Simulation summary

ScHfSn, slab model of the (100) surface, about 8 Å thick ({110} on the underlying tetragonal axes), with Zr for the outermost Sc
functional: DFT-LDA
workfunction: 4.12 eV

AuAg₂ [Fddd, no. 70], copper dopant on a silver site (next to 8 Ag and 4 Au), 1 in 16
functional: PET-OMAD-S (machine-learned potential)
substitution energy: 0.25 eV

Mg5ZnO6 [R32], N substituting for O (site 1 of 3), 1 in 24
functional: HSE06 hybrid DFT
remark: doubtful: it includes the strain energy of another functional's geometry
substitution energy: 6.04 eV

Y₆Si₂SbTe₃ [P-1, no. 2], neutral missing yttrium atom (next to 3 Si and 3 Te), 36-atom cell
functional: r2SCAN meta-GGA
N(E) within ~0.4 eV of EF: 0.236 states/eV per atom

RaAs₂O₆ [P-31m, no. 162], (10-11) facet, 10.4 Å film
functional: BEEF-vdW
remark: doubtful: it includes the strain energy of another functional's geometry
specific surface energy: 0.50 J/m^2

CdIn₂SnAs₂P₂ [Fmm2, no. 42]
functional: M05-2X
calculated bandgap: 2.84 eV

Ca₂IrRhO₆ [C2/m, no. 12]
functional: rSCAN
magnetization M: 0.00 μ_B/atom

Ba₂SnGe [Amm2, no. 38]
functional: DFT-LDA
V/N: 33.9 A^3/atom

AgCrTe₂ [R-3m, no. 166]
functional: r2SCAN+rVV10
ΔEf: -0.22 eV atom⁻¹

chalcopyrite AgAlTe₂, platinum dopant on a silver site, 1 in 8
functional: r2SCAN meta-GGA
total magnetic moment per cell: 1 Bohr magnetons
largest local spin magnetic moment μ_spin: 0.416 Bohr magnetons

fluorite-type PtSn₂, gallium dopant on a platinum site, 1 in 8
functional: vdW-DF2
remark: doubtful: it includes the strain energy of another functional's geometry
substitution energy: 1.42 eV

In₄Al₂P₃As₃ [R3, no. 146]
functional: PBEsol+D3(BJ)
calculated bandgap: 0.53 eV

Fe2Co5Si [Pbam], neutral Fe vacancy, 32-atom cell
functional: HSE06 hybrid DFT
N(E) within ~0.4 eV of EF: 0.276 states/eV per atom
spin polarization P close to the Fermi level: -14.49 %
total magnetic moment per cell: 55.54 Bohr magnetons
largest local spin magnetic moment μ_spin: 3.291 Bohr magnetons

NaLi₂LaBi₂ [C2/m, no. 12], neutral missing lithium atom, 24-atom cell, from the pure elements
functional: r2SCAN+rVV10
remark: doubtful: it includes the strain energy of another functional's geometry
defect formation enthalpy ΔHf: 1.42 eV

CrAlF6 [R-3], (11-20) surface, 5.0 Å film
functional: DFT (PBEsol)
largest local spin magnetic moment μ_spin: 2.334 Bohr magnetons

Sn₃Ge₄Se₂Te₅ [Cm, no. 8], antimony dopant on a germanium site (site 1 of 4), 25% Sb
functional: DFT-LDA
calculated E_LUMO − E_HOMO: 0.000 eV

RuPd₅Pt₃ [Imm2, no. 44]
functional: PET-OMat-S (machine-learned potential)
bulk elastic modulus: 192 GPa

Fe₂Co₃Ni₄ [C2/m, no. 12], (100) facet, 10.0 Å film
functional: DFT-LDA
remark: doubtful: it includes the strain energy of another functional's geometry
specific surface energy: 3.13 J/m^2

InGa₄AsSb₄ [Imm2, no. 44]
functional: PET-MAD-S 1.6 (machine-learned potential)
Voigt–Reuss–Hill shear modulus: 29.45 GPa
modulus of elasticity (Hill average): 73.75 GPa
Poisson's ratio νH in the Hill approximation: 0.252
Vickers hardness predicted by an empirical model: 4.448 GPa
longitudinal sound velocity vl (polycrystalline): 4.011 km s⁻¹
polycrystalline shear wave velocity: 2.310 km s⁻¹

Sc3VO6 [R3]
functional: DFT (PBEsol)
magnetization M: 0.20 μ_B/atom

cubic perovskite SrSiO₃
functional: PBEsol+D3(BJ)
calculated widest DOS gap near the Fermi level EF: 2.872 eV
calculated E_LUMO − E_HOMO: 2.872 eV

Zr₂TiS₆ [P-3m1, no. 164], neutral missing sulfur atom (site 2 of 3), 36-atom cell
functional: r2SCAN+D3(BJ)
mean outward displacement of first-shell atoms from the defect site: 0.047 Å
maximum displacement of a host atom from its unrelaxed position: 0.151 Å

Ca₃SO₅ [Imm2, no. 44]
functional: HSE06 hybrid DFT
ΔEf: -1.89 eV atom⁻¹

In₂Al₃GaP₃As₃ [P1, no. 1]
functional: DFT (PBEsol)
calculated bandgap: 0.77 eV

V₄Cr₂Mn₃ [P-3m1, no. 164]
functional: PET-OMat-S (machine-learned potential)
bulk elastic modulus: 212 GPa

NiZnAs [F-43m, no. 216], indium dopant on a zinc site, 1 in 8
functional: DFT-LDA
remark: doubtful: it includes the strain energy of another functional's geometry
substitution energy: 0.36 eV

Cd₂Hg₂SeTe₃ [Pmm2, no. 25], bismuth dopant on a tellurium site (site 1 of 2), 1 in 12
functional: HSE06 hybrid DFT
remark: doubtful: it includes the strain energy of another functional's geometry
substitution energy: 1.95 eV

La₂NiAg [P2₁/m, no. 11], neutral lanthanum interstitial, 32-atom cell
functional: DFT (PBEsol)
N(E) within ~0.4 eV of EF: 0.911 states/eV per atom

Zr2PtGe2 [P4/mbm], (100) surface, 13.1 Å film
functional: r2SCAN meta-GGA
mean nearest-neighbor separation: 2.626 Å
film thickness (nucleus to nucleus): 12.08 Å
shortest nearest-neighbor distance: 2.487 Å

CuPN2 [I-42d], Rh substituting for P, 6.25% Rh
functional: DSH
calculated E_LUMO − E_HOMO: 2.291 eV

Cd₇HgS₄Se₄ [P1, no. 1], neutral missing cadmium atom (site 3 of 7), 32-atom cell, from the pure elements
functional: HSE06 hybrid DFT
remark: doubtful: it includes the strain energy of another functional's geometry
defect formation enthalpy ΔHf: 4.76 eV

MgZn2SSe2 [Imm2]
functional: DFT (PBEsol)
calculated widest DOS gap near the Fermi level EF: 1.688 eV
calculated E_LUMO − E_HOMO: 1.688 eV